{"compound": "NiPtCo2", "space_group": "Cmmm, #65", "method": "MACE-MPA-0 (machine-learned potential)", "wavenumber of the lowest-lying optical phonon at the Brillouin zone centre (negative if imaginary) [cm-1]": 64.30}
{"compound": "ordered Sc0.6In0.4N", "space_group": "R-3m, #166", "method": "DFT (r2SCAN)", "wavenumber of the lowest-lying optical phonon at the Brillouin zone centre (negative if imaginary) [cm-1]": 85.72}
{"compound": "wurtzite GaP", "space_group": "P63mc", "system": "-0.75% biaxial strain in the (0001) plane", "measured": "unstrained GaP (cubic, F-43m): electronic permittivity = 9.11; unstrained GaP (zincblende, F-43m): refractive index = 3.32 (at 299792 nm, at 1 THz)", "method": "DFT (r2SCAN)", "wavenumber of the lowest-lying optical phonon at the Brillouin zone centre (negative if imaginary) [cm-1]": 81.66, "mean electronic dielectric constant ε_∞": 9.150, "n_avg (long-wavelength limit, mean over directions)": 3.025}
{"compound": "NbTaSe5", "space_group": "Cm, #8", "method": "MACE-MPA-0 (machine-learned potential)", "remark": "doubtful: it relaxed to a cell whose proportions differ from the given one's by over 8%", "wavenumber of the lowest-lying optical phonon at the Brillouin zone centre (negative if imaginary) [cm-1]": 22.96}